Within ωB97M-V/C-PCM//B3LYP-D4, the oxidation of the Si-Si bond in the SiF3-Si(SiH3)2GeH3 cluster (a model for SiGe) by CH3C(O)OOH in aqueous medium (3 further explicit waters, etchant at 1 mol/L, multistep oxidation) (remark: this method missed its lab check) is found to have a Gibbs energy barrier at 25 °C (largest rise from the reactants or any minimum reached first) of 53.5 kJ/mol and a log10 of the Eyring rate per bond in s⁻¹ (25 °C, 1 mol/L of etchant) of 3.4.